- a-InGaZnO₄, O atom (neighbours Ga at 1.86 Å (which has 4 O), Zn at 1.95 Å (4 O), In at 2.13 Å (6 O); 1.99 Å from the defect) at an O vacancy (charge +2; the missing O was bonded to 2 Ga and 1 Zn; nearest metals Ga at 2.1 Å, Zn at 2.2 Å, Ga at 2.6 Å, Zn at 3.0 Å and In at 3.2 Å): LAK on r2SCAN geometries (remark: such values missed their lab check; a learned potential made the glass) quadrupole coupling C_Q of ¹⁷O 5.67 MHz, field-gradient asymmetry η 0.25